According to HSE, a neutral Rh-on-Mo antisite in WMoRh2 [Pmm2] (32-atom cell, from the pure elements) (remark: doubtful: it includes the strain energy of another functional's geometry) has an energy of formation of -0.56 eV.
According to r²SCAN+SOC, a neutral W vacancy (site 1 of 2) in TiNbW2N4 [Amm2] (24-atom cell, from the pure elements) (remark: doubtful: it includes the strain energy of another functional's geometry) has an energy of formation of 1.29 eV.
At the GGA-PBEsol level, a neutral Ge(i) center in CGe2Si3 [Cm] (36-atom cell, chemical potentials of the pure elements) shows an energy of formation of 2.47 eV.
According to r²SCAN, a neutral Y(Li) center in Cs2I6LiY [Fm-3m] (40-atom cell, chemical potentials of the pure elements) has an energy of formation of 1.96 eV.
At the GGA-PBEsol level, a neutral B(i) center in B2Ca3Pt6Si [C2/m] (36-atom cell, chemical potentials of the pure elements) shows an energy of formation of 2.15 eV.
According to GGA-PBEsol, a neutral Se interstitial in Cd5ZnSe6 [P3m1] (36-atom cell, from the pure elements) has an energy of formation of 0.92 eV.
At the r²SCAN level, a neutral V(In) center (site 2 of 2) in Cl6In2RbSc [R3] (30-atom cell, chemical potentials of the pure elements) (remark: doubtful: it includes the strain energy of another functional's geometry) shows an energy of formation of 0.52 eV.
At the MS-B86bl level, a neutral Cs interstitial in Cs2HgF6 [Fm-3m] (36-atom cell, from the pure elements) (remark: doubtful: it includes the strain energy of another functional's geometry) shows an energy of formation of -3.26 eV.